{"formula": "bixbyite diindium trioxide", "sg": "#206", "case": "Ni atom occupying an In lattice site (Ni_In), charge 0, spin 1/2, on the In site with 6 O at a mean 2.18 Å, about Ci symmetry, nucleus: In with 6 O at 2.13 to 2.24 Å, 3.27 Å from the atom with the most spin, mean of 2 alike", "xc": "HSE06", "remark": "the isotropic part lacks core polarization", "isotropic part of the ¹¹⁵In hyperfine interaction [MHz]": 11.4, "¹¹⁵In anisotropic HF coupling A_aniso (A∥ = A_iso + 2A_aniso) [MHz]": 0.48}
{"formula": "InGaZnO₄ (indium gallium zinc oxide)", "sg": "#10", "case": "F–Si defect pair (Fᵢ–Si_Ga), Ga and Zn ordered in rows, charge +1, spin 1/2, about C1 symmetry, nucleus: In with 6 O at 2.15 to 2.25 Å, 4.93 Å from the atom with the most spin", "xc": "PBEsol on HSE06 geometries", "remark": "a lower, rearranged state exists; the isotropic part lacks core polarization", "isotropic part of the ¹¹⁵In hyperfine interaction [MHz]": -9.57, "¹¹⁵In anisotropic HF coupling A_aniso (A∥ = A_iso + 2A_aniso) [MHz]": -0.22}